crystal & space group & case & functional & remark & net moment [μB per atom] & experimental value \\
\hline
Cu2HfVO4 & P4/mmm, no. 123 & constrained to the Li2HfVO4 lattice & LDA & - & 0.3 & - \\
rhombohedral Fe2S3O12 & - & +2% biaxial (0001) strain at constant perpendicular cell length & GGA-PBEsol & - & 0.6 & - \\
Cr3FeO6 & R3, no. 146 & biaxially strained by -3% in the (0001) plane & PBEsol+U & - & 0.2 & - \\
MnCoAl2 & P4/mmm, no. 123 & - & PW91 & - & 0.5 & - \\
Ag2CuTi & P4/mmm, no. 123 & 16 GPa & GGA-PBEsol & doubtful & 0.4 & - \\
LiBi5V4O18 & Cm & - & PBE+U & - & 0.0 & - \\
TiSiN & I41md, no. 109 & biaxially strained by -0.8% in the (001) plane & r²SCAN & - & 0.3 & - \\
SrPbDySbO6 & F-43m, no. 216 & - & r2SCAN+D3(BJ) & - & 0.5 & - \\
Fe5Ni & P-6m2, no. 187 & constrained to the Ru5Ni lattice & GGA-PBE & - & 2.4 & - \\
Li2Cr3TeO8 & R-3m & +2.25% biaxial strain in the (10-10) plane, other dimensions held & mBJ & - & 0.6 & - \\
LaNiO3 & R-3c, no. 167 & - & GGA-PBE & - & 0.1 & - \\
Ruddlesden–Popper Sr2FeO3F & - & biaxially strained by +0.5% in the (001) plane & r²SCAN & - & 0.7 & - \\
CoCu & P-6m2, no. 187 & uniaxial strain ε = +2% along [11-20] & r²SCAN & - & 0.9 & - \\
Ti3Nb2Mn7 & P-3m1, no. 164 & - & GGA-PBE & - & 0.0 & - \\
La2FeScO6 & R-3, no. 148 & uniaxial strain ε = +1.5% along [0001] & GGA-PBE & doubtful: the run may have ended in a false, metastable or unconverged electronic or spin state & 0.1 & - \\
Mn3Cu2O5 & R-3m, no. 166 & - & PBE+U & - & 1.3 & - \\
Co3PdB2 & Fmm2 & spins alternating (100) planes & GGA-PBE & - & 0.0 & - \\
LiMnAs & P4/nmm, no. 129 & +1% biaxial (001) strain at constant perpendicular cell length & GGA-PBEsol & - & 0.0 & - \\
L12 Ni3Fe & - & uniaxial [001] strain of +1%, laterally clamped & GGA-PBE & - & 1.2 & unstrained Ni3Fe (Cu3Au type, Pm-3m): saturation moment per atom 1.2 μB (ordered, approximate) \\
MnZnTe2 & P-4m2 & - & GGA-PBEsol & not the ground state & 1.2 & - \\
CuFeF3 & P21/c, no. 14 & - & r²SCAN & - & 0.0 & - \\
FeCr2S2Se2 & C2/m, no. 12 & biaxially strained by -0.8% in the (001) plane & GGA-PBE & - & 0.3 & - \\
PbRuO3 & I4/mcm, no. 140 & - & revPBE & - & 0.3 & - \\
BaSrFeBiO6 & F-43m, no. 216 & 4 GPa & HSE & not the ground state & 0.3 & - \\